Simulation summary

crystal & space group & theory & distance to the next valence band [eV] \\
\hline
C$_{15}$H$_{17}$NO$_2$ & P$\bar{1}$, #2 & r²SCAN+rVV10 & 0.06 \\